According to WC, perovskite rubidium manganese fluoride (Pm-3m, No. 221) has a highest spin moment of any atom of 4.373 μ_B.
According to HSEsol, cuprite (cuprous oxide) ([001] axis strained uniaxially by +0.75%) has a computed direct band gap of 1.894 eV. Experimentally, unstrained Cu2O (cubic, Pn-3m) has a band gap of 2.17 eV (298 K).
According to PW91, a 2D sheet of Pb3GeSSe7 has a WF of 6.0 eV.
At the HSE03 level, thorutite (thorium titanate) ([001] axis strained uniaxially by +2%) shows a computed energy band gap of 4.4 eV.
At the LDA level, Au2AgIn intermetallic (P-6m2, No. 187) (at a pressure of 0.5 GPa) shows a D(E) averaged from about 0.4 eV below to about 0.4 eV above EF of 0.315 states/eV per atom.
According to LDA, Cd4SSe2Te (Pmm2) has a D(E) averaged from about 0.2 eV below to about 0.2 eV above EF of 0.227 states/eV per atom.
At the r2SCAN level, MgSc2GeO6 (P2_1/c, No. 14) (at a pressure of 15 GPa) shows a V/N of 9 Å^3/atom.
According to PBEsol, MnFe4B2P (I4/mcm, No. 140) has a D(E) averaged from about 0.4 eV below to about 0.4 eV above EF of 0.849 states/eV per atom, a spin polarisation in the vicinity of the Fermi level of -25.18 % and a highest spin moment of any atom of 1.891 μ_B.
According to PBE, CrCoO3 (R3c) (remark: not the ground state) has a formation energy per atom of -1.5 eV atom⁻¹.
At the PBE level, PbMgSeTe (R3m) shows an electron effective mass of 0.23 m0.
At the r2SCAN level, TaNb2AsO10 (Pm, No. 6) (at a pressure of 8 GPa) shows a distance from Ta to its farthest first-shell neighbor of 2.180 Å and a relative volume change of -4.169 %.
At the PBEsol level, ordered Sr0.5Ba0.5RuO3 (P4/mmm, No. 123) (-1.5% isotropic strain within the (001) plane) shows a computed energy band gap of 0.0 eV.
According to PBE, ordered Ta0.5Nb1.5CN (Pmm2, No. 25) has a lattice constant a of 3.052 Å, a length of lattice vector b of 5.456 Å, a c-axis length of 5.262 Å, a volumetric mass density of 9.698 g/cm^3, a mean nearest-neighbour (NN) spacing of 2.216 Å and a shortest C–neighbor distance in the first coordination shell of 2.214 Å.
According to PBEsol, stephanite (Ag5SbS4) (+2% biaxial (010) strain at constant perpendicular cell length) has a computed energy band gap of 0.5 eV. In the lab, unstrained Ag5SbS4 (stephanite, Cmc21) shows a band gap of 1.6 eV.
According to PBEsol, TiFe2Pd intermetallic (P4mm, No. 99) has a net magnetization of 1.1 μB/atom.
According to PBE+U, Co2NiPO7 (Cm) has a V/N of 11 Å^3/atom.